Calculated properties

Crystal  Space group  Case  Functional  Remark  Result
gallium nitride  -  defect pair of an interstitial Be atom and substitutional Fe on the Ga site (Be$_{i}$–Fe$_{Ga}$), ground-state configuration in each charge state  HSE  not checked against measurements  relaxation volume (charge +2, Fermi level at the valence band top) 7.9 Å³; relaxation volume (charge +2, Fermi level at the conduction band bottom) 20.1 Å³; slope of the formation energy with tensile biaxial strain in the (001) plane (charge +2, Fermi level at the valence band top) -150 meV/%; slope of the formation energy with tensile strain under uniaxial stress along [100] (charge +2, Fermi level at the valence band top, minimum over orientations) -55 meV/%; slope of the formation energy with tensile strain under uniaxial stress along [100] (charge +2, Fermi level at the valence band top, maximum over orientations) -42 meV/%
zinc selenide  -  Se vacancy (V$_{Se}$), ground-state configuration in each charge state  r²SCAN  not checked against measurements  relaxation volume (charge +2, Fermi level at the valence band top) 24.1 Å³; relaxation volume (charge +2, Fermi level at the conduction band bottom) 45.2 Å³; slope of the formation energy with tensile biaxial strain in the (001) plane (charge +2, Fermi level at the valence band top) -81 meV/%; slope of the formation energy with tensile strain under uniaxial stress along [110] (charge +2, Fermi level at the valence band top) -41 meV/%
α-quartz SiO2  P3221  vacancy of Si next to interstitial H, in its lowest form at each charge  r²SCAN  depends on the cell's size; not checked against measurements  relaxation volume (charge +1, Fermi level at the valence band top) -1.0 Å³; relaxation volume (charge +1, Fermi level at the conduction band bottom) 13.9 Å³
4H-silicon carbide  -  defect pair of an interstitial F atom and substitutional vanadium on the Si site, ground-state configuration in each charge state  r²SCAN  not checked against measurements  relaxation volume (charge 0) 10.7 Å³; slope of the formation energy with tensile biaxial strain in the (001) plane (charge 0) -289 meV/%; slope of the formation energy with tensile strain under uniaxial stress along [100] (charge 0, minimum over orientations) -120 meV/%; slope of the formation energy with tensile strain under uniaxial stress along [100] (charge 0, maximum over orientations) -106 meV/%
aluminum nitride  -  defect pair of substitutional Hf on the Al site and substitutional B on the Al site (Hf$_{Al}$–B$_{Al}$), ground-state configuration in each charge state  HSE  the spin is unsure; not checked against measurements  relaxation volume (charge -1, Fermi level at the valence band top) 5.4 Å³; relaxation volume (charge -1, Fermi level at the conduction band bottom) -1.6 Å³; slope of the formation energy with tensile biaxial strain in the (001) plane (charge -1, Fermi level at the valence band top) -274 meV/%; slope of the formation energy with tensile strain under uniaxial stress along [100] (charge -1, Fermi level at the valence band top, minimum over orientations) -144 meV/%; slope of the formation energy with tensile strain under uniaxial stress along [100] (charge -1, Fermi level at the valence band top, maximum over orientations) -36 meV/%
zircon-type hafnium silicate  -  interstitial Ge atom (Ge$_{i}$), lowest-energy state along the hop path  r²SCAN  depends on the cell's size; a rival form or path lies close; not checked against measurements  relaxation volume (charge +4, Fermi level at the valence band top) 16.0 Å³; relaxation volume (charge +4, Fermi level at the conduction band bottom) 31.9 Å³
α-alumina  -  defect pair of an Al vacancy and substitutional C on the Al site (V$_{Al}$–C$_{Al}$), ground-state configuration in each charge state  DD-r²SCAN  not checked against measurements  relaxation volume (charge -1, Fermi level at the valence band top) 5.2 Å³; relaxation volume (charge -1, Fermi level at the conduction band bottom) -2.9 Å³
α-quartz GeO2  P3121  Al on Ge's site next to Al on Ge's site, in its lowest form at each charge  HSE  the pair may not be bound; not checked against measurements  relaxation volume (charge -2, Fermi level at the valence band top) 6.6 Å³; relaxation volume (charge -2, Fermi level at the conduction band bottom) -11.4 Å³; slope of the formation energy with tensile biaxial strain in the (001) plane (charge -2, Fermi level at the valence band top) -47 meV/%; slope of the formation energy with tensile strain under uniaxial stress along [100] (charge -2, Fermi level at the valence band top, minimum over orientations) -22 meV/%; slope of the formation energy with tensile strain under uniaxial stress along [100] (charge -2, Fermi level at the valence band top, maximum over orientations) -14 meV/%
sinoite (disilicon dinitride oxide)  -  defect pair of substitutional B on the Si site and substitutional Al on the Si site (B$_{Si}$–Al$_{Si}$), ground-state configuration in each charge state  r²SCAN  not checked against measurements  relaxation volume (charge -1, Fermi level at the valence band top) 0.1 Å³; relaxation volume (charge -1, Fermi level at the conduction band bottom) -10.6 Å³
silicon  -  defect pair of a substitutional Pt dopant and a substitutional N dopant (Pt$_{Si}$–N$_{Si}$), ground-state configuration in each charge state  r²SCAN  -  relaxation volume (charge +1, Fermi level at the valence band top) -27.0 Å³; relaxation volume (charge +1, Fermi level at the conduction band bottom) -29.8 Å³; slope of the formation energy with tensile biaxial strain in the (001) plane (charge +1, Fermi level at the valence band top) 206 meV/%; slope of the formation energy with tensile strain under uniaxial stress along [110] (charge +1, Fermi level at the valence band top, minimum over orientations) 18 meV/%; slope of the formation energy with tensile strain under uniaxial stress along [110] (charge +1, Fermi level at the valence band top, maximum over orientations) 175 meV/%
monoclinic hafnium oxide  -  defect pair of an O interstitial and substitutional S on the O site (O$_{i}$–S$_{O}$), ground-state configuration in each charge state  HSE  not checked against measurements  relaxation volume (charge -2, Fermi level at the valence band top) 8.5 Å³; relaxation volume (charge -2, Fermi level at the conduction band bottom) 8.4 Å³; slope of the formation energy with tensile biaxial strain in the (001) plane (charge -2, Fermi level at the valence band top) -222 meV/%; slope of the formation energy with tensile strain under uniaxial stress along [100] (charge -2, Fermi level at the valence band top) -65 meV/%
monoclinic gallium oxide  -  defect pair of substitutional F on the O site and substitutional Be on the Ga site (F$_{O}$–Be$_{Ga}$), ground-state configuration in each charge state  DD-r²SCAN  not checked against measurements  relaxation volume (charge +1, Fermi level at the valence band top) -4.3 Å³; relaxation volume (charge +1, Fermi level at the conduction band bottom) 2.8 Å³
C-type yttrium oxide  -  defect pair of substitutional Si on the Y site and substitutional Hf on the Y site (Si$_{Y}$–Hf$_{Y}$), ground-state configuration in each charge state  DD-r²SCAN  not checked against measurements  relaxation volume (charge 0) -10.3 Å³; slope of the formation energy with tensile biaxial strain in the (001) plane (charge 0, minimum over orientations) 24 meV/%; slope of the formation energy with tensile biaxial strain in the (001) plane (charge 0, maximum over orientations) 151 meV/%; slope of the formation energy with tensile strain under uniaxial stress along [110] (charge 0, minimum over orientations) -45 meV/%; slope of the formation energy with tensile strain under uniaxial stress along [110] (charge 0, maximum over orientations) 140 meV/%
baddeleyite (zirconia)  -  defect pair of substitutional N on the O site and substitutional N on the O site (N$_{O}$–N$_{O}$), ground-state configuration in each charge state  r²SCAN  not checked against measurements  relaxation volume (charge +3, Fermi level at the valence band top) 3.5 Å³; relaxation volume (charge +3, Fermi level at the conduction band bottom) 3.9 Å³
magnesium oxide  -  defect pair of substitutional Ga on the Mg site and substitutional Ga on the Mg site (Ga$_{Mg}$–Ga$_{Mg}$), ground-state configuration in each charge state  DD-r²SCAN  the pair may not be bound; not checked against measurements  relaxation volume (charge +2, Fermi level at the valence band top) -0.1 Å³; relaxation volume (charge +2, Fermi level at the conduction band bottom) 20.6 Å³; slope of the formation energy with tensile biaxial strain in the (001) plane (charge +2, Fermi level at the valence band top, minimum over orientations) -4 meV/%; slope of the formation energy with tensile biaxial strain in the (001) plane (charge +2, Fermi level at the valence band top, maximum over orientations) 4 meV/%; slope of the formation energy with tensile strain under uniaxial stress along [110] (charge +2, Fermi level at the valence band top, minimum over orientations) -6 meV/%; slope of the formation energy with tensile strain under uniaxial stress along [110] (charge +2, Fermi level at the valence band top, maximum over orientations) 2 meV/%
ZrSiO4  I41/amd  interstitial Fe, in the lowest form on its migration path  GGA-PBEsol  not checked against measurements  relaxation volume (charge +3, Fermi level at the valence band top) 11.3 Å³; relaxation volume (charge +3, Fermi level at the conduction band bottom) 23.7 Å³